Calculated properties

Crystal & Symmetry & System & Functional & Remark & Result \\
\hline
beta-Ga2O3 & C2/m & Be on Ga's site next to Ca on Ga's site, in its lowest form at each charge & HSE06 & not checked against measurements & ε(0/-) − E$_{v}$ 1.57 eV; ∂(ε(0/-1) − E$_{VBM}$)/∂P -17 meV/GPa; pressure dependence of the (0/-1) level depth below E$_{C}$, d(E$_{C}$ − E$_{T}$)/dP 64 meV/GPa \\
(101)-oriented alpha-cristobalite SiO$_{2}$ with a silanol number of 4.9 OH/nm2 (all single silanols) & - & reaction Ge-O-H* + ZnEt2 → Ge-O-ZnEt* + C2H6 (next cycle's ligand exchange; following O-H* + GeCl4 → O-GeCl3* + HCl and then O-GeCl3* + H2O → O-GeCl2(OH)* + HCl and then O-GeCl2(OH)* + H2O → O-GeCl(OH)2* + HCl and then O-GeCl(OH)2* + H2O → O-Ge(OH)3* + HCl; the grafted Ge is bonded to one O of the surface), lateral cell size 1.63 nm² & RPBE//r2SCAN+rVV10 & r2SCAN+rVV10 missed its lab check on barriers & transition-state energy above the adsorbed reactants 0.66 eV; transition-state energy relative to the separated reactants 1.17 eV; overall barrier for reaction and desorption, taken as the largest uphill energy difference from any earlier to any later state 1.17 eV \\
single Ga adatom on the Ru(0001) surface & - & - & transition-state theory on PBEsol with r2SCAN+rVV10's prefactor & the same calculation in r2SCAN+rVV10 missed its lab check on barriers; only a scale, as the barrier is under 3 kT & jump rate per path along the easiest diffusion direction at 400 °C 1.6e+11 s⁻¹ \\
Re_4 cluster on monolayer MoS$_{2}$ & - & adsorbed without reacting with the surface & r2SCAN+rVV10 in VASP & this method missed its lab check; rests on an intact structure that is metastable against reacting with the surface & energy of the non-flat (heaped or upright) geometry referenced to the flat-lying geometry -1.58 eV \\
amorphous Ga-Zn-O with Ga:Zn = 1:2 & - & O atom (neighbours Zn at 1.95 Å (which has 4 O), Zn at 2.00 Å (4 O), Ga at 2.04 Å (4 O), Zn at 2.05 Å (4 O); 2.57 Å from the defect) at interstitial H (charge -1; as H on metal; nearest metals Ga at 1.7 Å, Zn at 1.7 Å, Ga at 2.6 Å, Zn at 2.9 Å and Zn at 3.3 Å) & HSE06 ΔSCF on r2SCAN geometries & not checked against measurements; a learned potential made the glass; usually not the lowest form at this charge; without the cell's charged background, about 0.2 eV higher per unit of positive charge & O 1s XPS binding energy shift vs. the mean over O atoms in the defect-free film -0.02 eV \\
molybdenum (Mo) & No. 229 & ordered alloy with La substituting for 1 of 16 Mo atoms, Mo$_{15}$La (Pm-3m), neutral cell, [100] uniaxial tension with lateral and shear stresses relaxed & PBEsol & not checked against measurements; earlier instabilities weren't tested & ideal tensile strength σ$_{ideal}$ at the first Cauchy stress maximum 23.4 GPa; engineering tensile strain at peak stress 10 %; solute-induced relative change in the host's ideal strength in tension -22.4 % \\
N$_{2}$ adsorbed on Ir(211) with a precoverage of 9.1 NH nm⁻² & - & lateral cell area: 1.09 nm² & RPBE//rev-vdW-DF2 & the same calculation in rev-vdW-DF2 missed its lab check on clean surfaces; the layer rearranges into a higher form than its reference, and a lower one may exist & adsorbate binding energy (negative = attractive) 0.20 eV; ΔΔE_ads vs. clean surface (positive = weaker binding) 0.82 eV \\
β-Si$_{3}$N$_{4}$(0001) with OH and NH coverages of 6.0 and 6.0 nm⁻² & - & etch step (*N)SiF3 + HCl(g) → *NH + SiClF3(g) (HCl breaking the last Si-N back bond; once the site has reacted with 2 HF), 1.50 nm² slab model & RPBE//r2SCAN+rVV10 & r2SCAN+rVV10 missed its lab check on barriers; a higher saddle may lie on the way; a proton is already shared or passed in the adsorbed state; other bonds change too; the reference surface relaxed to a lower form; the surface is metastable, as it has a lower form & intrinsic activation barrier (referenced to the adsorbed reactants) 1.40 eV \\
breakdown of surface-bound SiH$_{3}$SiHSiH$_{3}$ to adsorbed SiH$_{3}$SiH and SiH$_{3}$ fragments on (010)-oriented ScSi (Sc/Si surface termination, unit cell edges c < a < b) & - & - & RPBE//rev-vdW-DF2 & not checked against measurements & reaction energy for separately adsorbed reactants and products -0.51 eV \\
reaction Cu(P(CH3)3)(acac)* → Cu(CH3C(O)CHC(CH2)O)(P(CH3)3)* + H* on Al-terminated θ-CuAl2(001) precovered with 15.9 Al per nm² & - & 1.83 nm² cell, acac: acetylacetonate & RPBE//rev-vdW-DF2 & an adsorbed state may be short-lived; the surface itself rearranges & intrinsic activation energy of the surface step, from the adsorbed reactant 1.09 eV \\
OH⁻-mediated Sn–O bond scission in the SnO model cluster Sn(OH)-OSnOH in water & - & 1 M etchant, +3 explicit H2O, hydrolytic cleavage & B3LYP-D4/C-PCM & this method missed its lab check; rough, as its top isn't a saddle; the metal has fewer neighbors than in many solids, so may react far more easily than its film; the metal may hold too few waters; ωB97M-V's barriers on metals are below measured ones; forms with a further bridge, which can be much lower, were left out & Gibbs free energy increase at 25 °C between the two points that define the ωB97M-V barrier 31.8 kJ/mol \\
clean (111)B surface of GaAs with 2×2 reconstruction & - & reaction P2(g) → P2* (adsorption of a growth species), lateral cell area of 1.66 nm² & rev-vdW-DF2//r2SCAN+rVV10 & not checked against measurements; a bond of the slab itself opens & adsorption energy E$_{ad}$ (more negative means stronger binding) -0.77 eV \\
reaction HCl* → Cl* + H* on Si-terminated IrSi(011) (axes b < a < c) precovered with 8.9 Cl per nm² & - & lateral cell area: 1.57 nm² & r2SCAN+rVV10//rev-vdW-DF2 & the same calculation in rev-vdW-DF2 missed its lab check on clean surfaces' barriers & intrinsic activation energy of the surface step, from the adsorbed reactant 0.03 eV; E$_{a}$ of the reverse step, with the products adsorbed apart as the reference 1.03 eV; transition-state energy relative to that on the clean surface, both referenced to the gas phase 0.15 eV \\
elemental silicon (Si) & No. 227 & interstitial V in the core of the full 60° dislocation, Burgers vector 1/2⟨110⟩, line along ⟨110⟩, glide plane (111), core structure: glide set, with a 5/7 ring and its core atoms paired along the line, one defect per 15.4 Å of line & HSE06 on r2SCAN geometries & the same calculation in r2SCAN missed its lab check & defect–dislocation binding energy for q = +1, positive for attraction 0.32 eV; defect–dislocation binding energy for q = +2, positive for attraction 0.31 eV \\
reconstructed clean m-HfO$_{2}$(001) surface, subsequently with S substituted for O at 2.8 nm⁻² & - & recoil ejection of Hf from the surface, outward kick perpendicular to the surface on the Hf atom (4 Hf-O plus 2 Hf-S surface bonds, 1.16 Å below the top atom), 1.06 nm² supercell at 0 K & r2SCAN molecular dynamics & not checked against measurements; may be off, as the trajectory didn't conserve energy well; it passes close to another atom; from the kinematics of one elastic head-on hit from behind, so not a sputtering threshold & incident He ion energy E$_{i}$ at which T$_{max}$ reaches the recoil threshold 192 eV; incident Ne ion energy E$_{i}$ at which T$_{max}$ reaches the recoil threshold 45.1 eV; incident Ar ion energy E$_{i}$ at which T$_{max}$ reaches the recoil threshold 27.5 eV; incident Kr ion energy E$_{i}$ at which T$_{max}$ reaches the recoil threshold 18.9 eV; incident Xe ion energy E$_{i}$ at which T$_{max}$ reaches the recoil threshold 16.8 eV; knock-on threshold (incident electron energy) 765 keV \\
bare monoclinic WO3(001) & - & etch step *OH + *OH → *O + H2O(g) (H2O forming from OH and a neighbouring OH; once the site has reacted with 2 HCl), 1.08 nm² cell & r2SCAN+rVV10 & not checked against measurements; the initial surface may have a lower form & overall reaction energy to the desorbed products 1.38 eV \\
Cd-substituted γ-InSe (R3m, 3.12% Cd on the In site, 5.3×10²⁰ cm⁻³) & - & bulk layered crystal, periodic neutral dopants, site beside 3 Se and 1 In (lower half of its layer, along z), undoped r2SCAN+rVV10 lattice, site symmetry 3m, no SOC & HSE06 on r2SCAN+rVV10 geometries & not checked against measurements; another form is close in energy, and other methods may prefer it & host-core-aligned shift of the valence band maximum (VBM) with doping 0.128 eV; valence-band-edge spectral weight after doping 95 %; Cd contribution to the valence band maximum 2.1 %; shift of the conduction band minimum on doping, referenced to the host atomic cores 0.058 eV; fraction of spectral weight preserved at the conduction band edge 99 %; percentage contribution of cadmium to the conduction band minimum (CBM) 0.7 % \\
monoclinic zirconium(IV) oxide & No. 14 & selenium at the oxygen position, 4-coordinate O site, mean O–Zr bond length 2.21 Å, spin-only moments 1 μB (charge +5) and 0 μB (charge +4) & HSE06 & it has rearranged away from the named sites; one charge is never the lowest (negative U); an unsure charge correction; such values missed their lab check & PL FWHM (0 K, electron capture, initial charge +5) 0.51 eV \\
C on Si's site near the interface of nitrided SiO2 on the polar faces of 4H-SiC & - & 0.9 Å into the amorphous SiO2 from interface 2, the C face, (000-1), of 4H-SiC against nitrided SiO2, at a site bonded to 1 C + 3 O, Fermi level at the VBM of 4H-SiC, against graphite and Si & HISS & one site in one model; includes a wider rearrangement of the stack; its depth differs with its charge; not checked against measurements & defect formation energy E$_{f}$ for q = -2 13.13 eV \\
RhCl(CO)2 adsorbed on Rh(211) precovered with 5.6 Cl per nm² & - & 1.07 nm² cell & optB88-vdW//rev-vdW-DF2 & the same calculation in rev-vdW-DF2 missed its lab check on clean surfaces; the layer rearranges into a higher form than its reference, and a lower one may exist; an adsorbed state may be short-lived; it may split as it lands & ΔΔE_ads vs. clean surface (positive = weaker binding) 1.22 eV \\
α-aluminum(III) oxide & No. 167 & gallium at the aluminum position paired with a hydrogen interstitial defect, N↑ − N↓ equivalent to 1 μB at q = -2 and 0 μB at q = -3, higher-lying local minimum at q = -3 & HISS + one-dimensional multiphonon theory with HSE06 coupling & the pair isn't bound at some charges; depends on where the coupling is taken; such values missed their lab check badly, and real capture can be far faster & electron capture cross section by direct multiphonon emission at 300 K for the defect in charge state -2 1.6e-19 cm² \\
Nb$_{2}$O$_{5}$ (amorphous) & - & reaction Nb-O + CH3OH → Nb-OCH3 + H-O of one molecule with one Nb-O bond, transition state for attack on a representative 1.83 Å Nb–O bond, attacked Nb coordinated by 5 O, leaving O by 2 Nb at 136° to that bond & r2SCAN+rVV10 & a learned potential made the glass; other bonds change too; the attacked bond doesn't fully break; the search may have missed a lower form & q$_{Bader}$(attacked Nb) 2.80 e; Bader effective charge of the departing O atom -1.21 e; partial charge (Bader) on the molecule's O -1.19 e; QTAIM charge of the transferred H atom 0.65 e \\
Si3Ge (P-4m2) with N on 1.04% of the Si sites (3.8×10²⁰ cm⁻³) & - & ordered alloy, periodic array of neutral dopants, site beside 4 Si, at the undoped r2SCAN lattice, site symmetry m, no spin-orbit coupling & LAK on r2SCAN geometries & not checked against measurements; another form is close in energy, and other methods may prefer it & supercell magnetic moment per dopant atom 1 μ_B; local magnetic moment of N 0.06 μ_B; magnetic moment on the atoms neighboring N 0.26 μ_B \\
solid Er(C5H4SiMe3)3 (C5H4SiMe3 has SMILES C[Si](C)(C)c1cc[cH-]c1) & - & molecular crystal, space group Pbca, 8 formula units per primitive cell, an ordered model of a disordered crystal & PBE0-D4//rev-vdW-DF2 & the same calculation in rev-vdW-DF2 missed its lab check on differences between like compounds & E$_{sub}$ (no ZPE or thermal corrections) 132.5 kJ/mol; latent heat of sublimation at 298 K, estimated by subtracting 2RT from the static energy 127.5 kJ/mol; D4 dispersion correction to the static sublimation energy 154.7 kJ/mol \\
reaction Ti(CH3)2Cp2* → Ti(cyclo[CCHCHCHCH])(CH3)2(Cp)* + H* on Si-terminated C54-TiSi2(111) precovered with 3.9 N(CH3)2 per nm² & - & lateral cell area: 1.82 nm² & harmonic transition-state theory on RPBE//rev-vdW-DF2 & the surface itself rearranges; the layer rearranges into a higher form than its reference, and a lower one may exist; the search may have missed a lower arrangement of the layer; the barrier may be far too high, as the top wasn't joined to the reactant; no saddle, as the path falls straight to the products; may be too fast, as any rise to the separated fragments isn't counted & log10 of the reactive sticking probability at 300 °C, assuming no blocking by the layer -40.8 \\
zinc-blende InAs & F-43m & interstitial B, charge +1, no free-carrier scattering, 1e20 defects/cm³ & r2SCAN + T-matrix and Boltzmann transport & this method missed its lab check on dopants that give free carriers; the defect's scattering is probably a little low; the host's gap nearly or wholly closes in this functional & phonon thermal conductivity at 300 K with mean free paths limited to 20 nm by boundary scattering 2.50 W/mK; phonon thermal conductivity at 300 K with mean free paths limited to 100 nm by boundary scattering 4.31 W/mK; phonon thermal conductivity at 300 K with mean free paths limited to 1000 nm by boundary scattering 6.78 W/mK \\
H/Ge(100)-(2×1) with H-Ge-Ge-H dimers & - & etch step (*Ge)2(*GeH)Ge(OH) + H2O(g) + H2O(g) → (*Ge)(*GeH)Ge(OH)2 + *GeH + H2O(g) (H2O breaking the Ge-Ge back bond, with a second H2O as the proton's relay), 1.28 nm² slab model & r2SCAN+rVV10 & - & ΔZPE‡ (relative to the adsorbed state) -0.16 eV; ZPE correction to the transition-state energy relative to the separated reactants 0.03 eV; zero-point correction ΔE$_{ZPE}$ to the adsorption energy of the co-adsorbed reactant pair 0.19 eV; zero-point energy correction to the reaction energy from separated reactants to separated products 0.00 eV \\
Br-doped 2H-WSe$_{2}$ (P63/mmc, 6.25% of Se sites substituted, 2.0×10²¹ cm⁻³) & - & bulk layered material, ordered neutral dopants, lattice constants fixed at pristine r2SCAN+rVV10 values, SOC neglected & HSE06 on r2SCAN+rVV10 geometries & this method missed its lab check & computed doping-induced band gap change between the host-like band edges -0.209 eV \\
Sb interstitial in a-Ta$_{40}$W$_{35}$Si$_{25}$ & - & optimized from starting points in the largest free-volume pockets, avg. over sites & RPBE on r2SCAN geometries & the same calculation in r2SCAN missed its lab check; a learned potential made the glass; single hops understate the barrier to diffusion & energy barrier of the most facile single hop 1.72 eV \\
reaction Mo((CH3)3CN)(N(CH3)2)2* → Mo(N(CH3)2)2* + (CH3)3CN* on Mo/Si-terminated tetragonal MoSi2(110) & - & - & RPBE//rev-vdW-DF2 & - & intrinsic activation energy of the surface step, from the adsorbed reactant 1.13 eV \\
bare Si$_{0.5}$Ge$_{0.5}$(100) in the p(2×2) buckled-dimer reconstruction & - & C atom (in C8H13Pt; bonded to 3 H and Pt; C-Pt 2.06 Å) of reacted Pt(MeCp)Me3 (split into C8H13Pt (on Ge and Si) and CH3 (on Si)), coverage = 0.82/nm2 & HSE06 ΔSCF on r2SCAN+rVV10 geometries & its lab check passed, but had no case like this; one random arrangement of the alloy; other products may be lower & BE(C 1s) relative to E$_{vac}$ of the surface prior to adsorption (single-line experimental calibration) 289.11 eV \\
amorphous Ga-Zn-O with Ga:Zn = 5:1 & - & O atom (bonded to 3 Ga at 1.86 to 1.92 Å) (the lower in coupling of 2 such), no defects, quench #3 & LAK on r2SCAN geometries & such values missed their lab check; a learned potential made the glass & ¹⁷O QCC (C_Q) 3.97 MHz \\